First-principles data

We ran r²SCAN on NiRh2S4 (space group Fd-3m) and found that its formation enthalpy is -0.59 eV atom⁻¹.

When PrRuSi (space group P4/nmm) is calculated with r²SCAN, the shear modulus μ is 48 GPa and the E is 120 GPa.

When VNi12CuZn2 (space group P4/mmm) is calculated with r²SCAN, the net spin moment is 0.27 μB/atom.

When NbNi2Cu(112) (space group I4/mmm) (spin-restricted) is calculated with r²SCAN, the electron work function is 4.70 eV.

We ran r²SCAN on La23ThOTe46 (space group P1) and found that its formation enthalpy is -1.65 eV atom⁻¹.

We ran r²SCAN+rVV10, against HSE06's band edges on phosphorus-site silicon in ZnP3Cl2 (space group P2) and found that its donor level below the CBM is 1.91 eV, its EA − EV is 1.72 eV, its deepest defect level measured from the nearest band edge is 0.91 eV, its acceptor PL peak energy is 1.28 eV and its classical capture barrier is 0.92 eV.

We ran derived from HSE06 and from a hydrogen-like model (on r²SCAN+rVV10's band mass) on aluminum-site beryllium in ordered AgAlTe1.5S0.5 (space group C2) and found that its energy distance of the dopant acceptor level from the valence or conduction band edge, whichever is closer is 0.07 eV.

When Rh3Si (space group I4/mcm) is calculated with r²SCAN, the mean specific surface energy of the Wulff polyhedron is 2.18 J/m2, the area fraction of the dominant facet family in the Wulff shape is 37 %, the particle flatness (Wulff model) is 1, the elongation of the equilibrium morphology is 1, the Wulff shape sphericity Ψ is 0.97 and the E_f of a 5 nm nanoparticle is -0.291 eV atom⁻¹.

We ran a fit to the RPA's screening (on r²SCAN's bands) on Yb2ScTaO6 (space group R3) and found that its inverse screening length is 1.39 Å⁻¹.

When Na2Li2ZnTeO6 (space group Fddd) is calculated with HSE06, the volume is 11.1 Å³ per atom.

We ran r²SCAN+rVV10 on Ba2Sr3Sb3 (space group P63/mcm) and found that its theoretical energy band gap is 0.00 eV.

When MgBe2Te2Se (space group P3m1) is calculated with r²SCAN+rVV10, the formation enthalpy is -0.78 eV atom⁻¹.